Computed values

We ran WC on the (11-20) surface of AuAg (space group P-6m2) (8.6 Å film) and found that its WF is 4.63 eV.
We ran vdW-DF on the IrPt (1 0 0) surface (space group P4/nmm) (slab thickness = 8.2 Å) and found that its WF is 5.08 eV.
When the HfZr2TiN4 (0 1 0) surface (space group C2/m) (slab thickness = 4.7 Å) is calculated with PBEsol, the WF is 3.30 eV.
When the (001) surface of MgAgF4 (space group P21/c) (8.1 Å film) is calculated with HSE06, the WF is 7.28 eV.
When the (100) surface of ZrTiSi4 (space group Pmma) (5.4 Å film) is calculated with HSE06, the WF is 4.36 eV.
When the Ca2Pt2Sn (1 0 0) surface (space group Immm) (slab thickness = 6.7 Å) is calculated with HSE06, the WF is 3.44 eV.
We ran r2SCAN+rVV10 on the Sc4CoPd2Zn (10-10) surface (space group R-3m) (slab thickness = 6.6 Å) and found that its WF is 3.45 eV.
When a (10-10) film of Y3PSe2 (about 14 Å thick ({211} on the underlying cubic axes)) is calculated with r²SCAN, the WF is 3.38 eV.
When the Ta3Mo (0 1 0) surface (space group Immm) (slab thickness = 4.6 Å) is calculated with r2SCAN+SOC, the WF is 4.66 eV.
When the WPt5 (1 0 0) surface (space group Cmmm) (slab thickness = 5.8 Å) is calculated with HSE06, the WF is 5.30 eV.
We ran HSE06 on the (100) surface of Sc2MoSi2 (space group P4/mbm) (10.0 Å film) and found that its WF is 3.68 eV.
We ran HSE06 on the Hf6NO (11-20) surface (space group R-3) (slab thickness = 11.0 Å) and found that its WF is 3.30 eV.
When the (0 0 1) facet of Ni3P (trinickel phosphide) (space group Cmcm) (slab thickness = 6.6 Å) is calculated with HSE06, the WF is 3.95 eV.
We ran r²SCAN on the MnAu2Sn6 (0 0 1) surface (space group Immm) (slab thickness = 21.4 Å) and found that its WF is 4.47 eV.
When the (010) surface of Y2CoSi2 (space group C2/m) (6.1 Å film) is calculated with HSE12 (remark: doubtful), the WF is 3.63 eV.
When the SrMgAuAg (11-20) surface (space group R3m) (slab thickness = 11.7 Å) is calculated with PBEsol, the WF is 3.49 eV.